According to r2SCAN+rVV10, the reaction S-S + HBr → S-Br + H-S of one molecule with one S-S bond in a-GeS$_2$ (at one 2.06 Å bond picked for a low transition state, with the attacked S bonded to 1 S and 1 Ge, and the leaving S to 2 S at an angle of 107° to the bond, at the transition state) (remark: a learned potential made the glass; the highest of 3 saddles; a higher saddle may lie on the way) has a wavenumber of the imaginary mode with the remaining glass immobilised of 413 cm-1, an attacked sulfur to leaving sulfur distance of 2.08 angstrom, a S–Br distance (attacked atom to the molecule's Br) of 3.64 angstrom, a distance of the transferred hydrogen atom from the molecule's bromine atom of 2.35 angstrom and a distance between the leaving S and the transferred H of 1.39 angstrom.

According to r2SCAN+rVV10, the reaction Si-C + HBr → Si-Br + H-C of one molecule with one Si-C bond in hydrogenated amorphous silicon carbide (a-SiC:H, 42 at.% H, Si$_{40}$C$_{44}$H$_{60}$ cell) (at the TS of a representative 1.92 Å Si–C bond, attacked Si with 4 C neighbours, leaving C with 2 H and 2 Si at 103°, 109°, 120° to the bond) (remark: the glass is a bond-switching model; other bonds change too; the highest of 2 saddles; a higher saddle may lie on the way) has a wavenumber of the imaginary mode with the remaining glass immobilised of 123 cm-1, a leaving-group distance d(Si–C_lg) at the attacked Si of 2.14 angstrom, a Si–Br distance (attacked atom to the molecule's Br) of 3.45 angstrom, a distance of the transferred hydrogen atom from the molecule's bromine atom of 1.84 angstrom and a distance between the leaving C and the transferred H of 1.21 angstrom.

According to r2SCAN+rVV10, the reaction Si-Si + HBr → Si-Br + H-Si of one molecule with one Si-Si bond in Si$_{40}$O$_{70}$ model of amorphous SiOₓ with x = 1.75 (at one 2.37 Å bond picked for a low transition state, with the attacked Si bonded to 3 O and 1 Si, and the leaving Si to 3 O and 1 Si at angles of 107°, 110° and 112° to the bond, at the transition state) (remark: the glass is a bond-switching model; other bonds change too) has a wavenumber of the imaginary mode with the remaining glass immobilised of 625 cm-1, an attacked silicon to leaving silicon distance of 2.68 angstrom, a Si–Br distance (attacked atom to the molecule's Br) of 2.94 angstrom, a distance of the transferred hydrogen atom from the molecule's bromine atom of 1.83 angstrom and a distance between the leaving Si and the transferred H of 1.86 angstrom.

According to r2SCAN+rVV10, the reaction Si-H + HCl → Si-Cl + H2 of one molecule with one Si-H bond in silicon-rich hydrogenated amorphous silicon nitride (SiN:H) with 13% H (modelled as Si52N56H16) (at one 1.48 Å bond picked for a low transition state, with the attacked Si bonded to 1 H and 3 N, and the leaving H to 1 Si, at the transition state) (remark: the glass is a bond-switching model) has a wavenumber of the imaginary mode with the remaining glass immobilised of 288 cm-1, a leaving-group distance d(Si–H_lg) at the attacked Si of 1.76 angstrom, a Si–Cl distance (attacked atom to the molecule's Cl) of 2.65 angstrom, a distance of the transferred hydrogen atom from the molecule's chlorine atom of 1.90 angstrom and a H(leaving)–H(transferred) distance of 0.83 angstrom.

At the r2SCAN+rVV10 level, the reaction Si-O + H2S → Si-SH + H-O of one molecule with one Si-O bond in BPSG dielectric containing three boron and two phosphorus atoms per 14 silicon atoms (represented by Si$_{28}$B$_6$P$_4$O$_{75}$) (at the saddle point for breaking a typical 1.62 Å bond between the Si under attack (4 O neighbors) and the leaving O (2 Si neighbors, bond angle 136°)) (remark: the glass is a bond-switching model) shows a wavenumber of the imaginary mode with the remaining glass immobilised of 909 cm-1, a leaving-group distance d(Si–O_lg) at the attacked Si of 1.97 angstrom, a Si–S distance (attacked atom to the molecule's S) of 2.20 angstrom, a distance of the transferred hydrogen atom from the molecule's sulfur atom of 1.55 angstrom and a distance between the leaving O and the transferred H of 1.28 angstrom.

According to r2SCAN+rVV10, the reaction Si-C + CH3OH → Si-OCH3 + H-C of one molecule with one Si-C bond in a-SiBCN containing 8 at.% H (Si$_{28}$B$_{24}$N$_{54}$C$_8$H$_{10}$ cell) (activated complex formed at one 1.9 Å bond taken as typical, where the attacked silicon bonds to 3 N and 1 C and the departing carbon to 2 B and 2 Si, making angles of 99°, 107° and 119° with the bond) (remark: the glass is a bond-switching model; other bonds change too; the highest of 2 saddles) has a wavenumber of the imaginary mode with the remaining glass immobilised of 765 cm-1, a leaving-group distance d(Si–C_lg) at the attacked Si of 2.10 angstrom, a Si–O distance (attacked atom to the molecule's O) of 1.82 angstrom, a distance of the transferred hydrogen atom from the molecule's oxygen atom of 1.32 angstrom and a distance between the leaving C and the transferred H of 1.29 angstrom.

At the r2SCAN+rVV10 level, the reaction Si-Si + HBr → Si-Br + H-Si of one molecule with one Si-Si bond in amorphous H$_{12}$Si$_{108}$ (a-Si:H, 10 at.% H) (at one 2.29 Å bond picked as typical, with the attacked Si bonded to 1 H and 3 Si, and the leaving Si to 4 Si at angles of 103°, 113° and 123° to the bond, at the transition state) (remark: a learned potential made the glass; the attacked bond doesn't fully break) shows a wavenumber of the imaginary mode with the remaining glass immobilised of 374 cm-1, an attacked silicon to leaving silicon distance of 2.37 angstrom, a Si–Br distance (attacked atom to the molecule's Br) of 2.86 angstrom, a distance of the transferred hydrogen atom from the molecule's bromine atom of 1.70 angstrom and a distance between the leaving Si and the transferred H of 1.87 angstrom.

According to r2SCAN+rVV10, the reaction La-O + H2 → La-H + H-O of one molecule with one La-O bond in a-La$_2$Si$_2$O$_7$ (at one 2.36 Å bond picked for a low transition state and for a low product, with the attacked La bonded to 7 O, and the leaving O to 3 La at angles of 109° and 110° to the bond, at the transition state) (remark: a learned potential made the glass; the attacked bond doesn't fully break) has a wavenumber of the imaginary mode with the remaining glass immobilised of 758 cm-1, a leaving-group distance d(La–O_lg) at the attacked La of 2.54 angstrom, a r(La_attacked–H_mol) for the molecule's attacking atom of 2.56 angstrom, a distance between the attacking H of the molecule and the transferred H of 0.99 angstrom and a distance between the leaving O and the transferred H of 1.28 angstrom.

According to r2SCAN+rVV10, the reaction Si-H + H2 → Si-H + H2 of one molecule with one Si-H bond in hydrogenated amorphous silicon carbonitride (SiCN:H) with 21% H (modelled as Si46N32C26H28) (at one 1.49 Å bond picked for a low transition state, with the attacked Si bonded to 1 H, 1 N and 2 C, and the leaving H to 1 Si, at the transition state) (remark: the glass is a bond-switching model; other bonds change too) has a wavenumber of the imaginary mode with the remaining glass immobilised of 619 cm-1, a leaving-group distance d(Si–H_lg) at the attacked Si of 2.12 angstrom, a r(Si_attacked–H_mol) for the molecule's attacking atom of 1.86 angstrom, a distance between the attacking H of the molecule and the transferred H of 0.84 angstrom and a H(leaving)–H(transferred) distance of 1.36 angstrom.